LiMnO₅P (No. 2) by r2SCAN+U → vibrational free energy F_vib at T = 50 K 90 meV per atom, vibrational free energy F_vib at T = 100 K 89 meV per atom, vibrational free energy F_vib at T = 200 K 83 meV per atom, vibrational free energy F_vib at T = 298 K 71 meV per atom, vibrational free energy F_vib at T = 600 K 3 meV per atom, vibrational free energy F_vib at T = 1000 K -138 meV per atom
BaNiCo3O8 (R-3m) by r2SCAN+U and HSE06 → electronic dielectric constant 6.41, ε_ion 8.08, refractive index 2.53, Δn 1.124, below-bandgap Fresnel reflectance 0.188, αe 27.1 Å³ per formula unit
Y₂GeSe₄ (No. 227) by r2SCAN+rVV10 (remark: without LO-TO splitting) → highest optical phonon frequency at Γ 228 cm^-1
Ga₂MgBa₂P₄ (No. 12) by HSE06 with spin–orbit coupling → number density of carriers of each sign without doping at 600 K 2.4e+16 cm^-3, number density of carriers of each sign without doping at 900 K 8.6e+17 cm^-3
MoMgO₄ (No. 63), positive charge carriers (holes) by HSE06 with spin–orbit coupling → maximum PF/τ at 300 K 7.0 ×10¹⁰ W/(m K² s), maximum PF/τ at 600 K 19 ×10¹⁰ W/(m K² s), maximum PF/τ at 900 K 28 ×10¹⁰ W/(m K² s)
LiScS2 (R-3m) by r2SCAN with spin–orbit coupling → Seebeck coefficient S of the undoped material at 900 K -214 μV K⁻¹
K₃SmP₂O₈ (No. 11) by r2SCAN meta-GGA → atomic volume 14 Å³/atom
CaKBr₃ (No. 62) by r2SCAN+rVV10 and r2SCAN → wavenumber ν̃ of the most intense IR line 193 cm^-1, integrated molar absorption coefficient of the strongest IR band 171 km/mol, sum of IR intensities 688 km/mol, maximum polar-mode LO frequency ωLO 248 cm^-1
BiLuO₃ (No. 62), conduction-band electrons by HSE06 with spin–orbit coupling → thermoelectric power at 900 K and a carrier density of 1e+18 cm⁻³ -767 μV K⁻¹, thermoelectric power at 900 K and a carrier density of 1e+19 cm⁻³ -569 μV K⁻¹, thermoelectric power at 900 K and a carrier density of 1e+20 cm⁻³ -371 μV K⁻¹, thermoelectric power at 900 K and a carrier density of 1e+21 cm⁻³ -177 μV K⁻¹
PtSiS (No. 29) by r2SCAN meta-GGA → energy above the hull (EAH) 0.0 meV per atom, atomization energy per atom 5.26 eV/atom, crystal density 8.64 g cm⁻³, DFT+SOC formation energy -0.816 eV/atom
Sc₄SbN₃ (No. 194), 300 K by r2SCAN meta-GGA (remark: metallic, and in good metals electrons carry most of the heat; the lattice part leaves out scattering by electrons, so may be too high) → κph ∥ a 13 W/(m·K), κL along b 13 W/(m·K), lattice thermal conductivity along the c axis 4.9 W/(m·K)
Sb₂AsSe₂ (No. 12) by r2SCAN+rVV10 → vibrational free energy F_vib at T = 50 K 22 meV per atom, vibrational free energy F_vib at T = 100 K 15 meV per atom, vibrational free energy F_vib at T = 200 K -12 meV per atom, vibrational free energy F_vib at T = 298 K -50 meV per atom, vibrational free energy F_vib at T = 600 K -211 meV per atom, vibrational free energy F_vib at T = 1000 K -485 meV per atom
GaZn₂AgSe₄ (No. 121) by r2SCAN meta-GGA (remark: without LO-TO splitting) → highest optical phonon frequency at Γ 250 cm^-1
Mg2Si (Pnma) by r2SCAN meta-GGA → average vibrational frequency of the magnesium atoms 202 cm^-1, average vibrational frequency of the silicon atoms 228 cm^-1
RbFeCl4 (Pnma) by r2SCAN+U+rVV10 (remark: has imaginary modes; without LO-TO splitting) → highest optical phonon frequency at Γ 408 cm^-1
Au₂SrF₈ (No. 97) by r2SCAN meta-GGA → electronic dielectric constant 2.41, ε_ion 1.95, refractive index 1.55, Δn 0.048, below-bandgap Fresnel reflectance 0.047, αe 13.9 Å³ per formula unit